Task: estimate the r²SCAN shifted to the HSE06 gap result for O6PbSe2 in P21/c.
Answer: onset of direct absorption at 1 per μm 3.13 eV, calculated onset above band gap 0.44 eV, onset of direct absorption at 10 per μm 3.45 eV, direct absorption at 589 nm 0.00 per μm and efficiency of an ideal solar cell 0.5 μm thick by direct absorption 2.9 %

Q: What does r²SCAN shifted to the HSE06 gap give for Cs2K4Cu2O5 in C2/m?
A: The onset of direct absorption at 1 per μm is 2.87 eV, the calculated onset above band gap is 0.08 eV, the onset of direct absorption at 10 per μm is 3.56 eV, the direct absorption at 589 nm is 0.00 per μm and the efficiency of an ideal solar cell 0.5 μm thick by direct absorption is 3.5 %.

Q: What does r²SCAN+rVV10 shifted to the HSE06 gap give for C12H12BF2N3O in P-1?
A: The onset of direct absorption at 1 per μm is 3.39 eV, the calculated onset above band gap is 0.02 eV, the onset of direct absorption at 10 per μm is 3.39 eV, the direct absorption at 589 nm is 0.00 per μm and the efficiency of an ideal solar cell 0.5 μm thick by direct absorption is 1.8 %.

Task: estimate the r²SCAN+rVV10 shifted to the HSE06 gap result for Br4GaNaZn in P21/m.
Answer: onset of direct absorption at 1 per μm 4.23 eV, calculated onset above band gap 0.24 eV, onset of direct absorption at 10 per μm 4.53 eV, direct absorption at 589 nm 0.00 per μm and efficiency of an ideal solar cell 0.5 μm thick by direct absorption 0.0 %